Calculated properties

NiGaSb (R3̄m, No. 166) by SCAN+rVV10 => DOS near E_F (about ±0.2 eV) 0.389 states/eV per atom
Ni₂GaSb (P6̄m2, No. 187) by BLYP => DOS near E_F (about ±0.2 eV) 0.622 states/eV per atom, mean carrier speed at the Fermi energy 5.671 10⁵ m/s